First-principles data

| Formula | System | Functional | Remark | Equilibrium charge state for E<sub>F</sub> = E<sub>VBM</sub> of a-Al<sub>2</sub>O<sub>3</sub> [e] | Stable charge state at the CBM of amorphous Al<sub>2</sub>O<sub>3</sub> [e] |
|---|---|---|---|---|---|
| hydrogen interstitial near the heterointerface of an amorphous Al<sub>2</sub>O<sub>3</sub> film on amorphous SiO<sub>2</sub> | 4.3 Å into the amorphous SiO2 from interface 2, bonded to 1 O at charge +1, bonded to 1 Si at charge -1 | TASK | one site in one model; shallow levels aren't counted; its depth differs with its charge | 1 | -1 |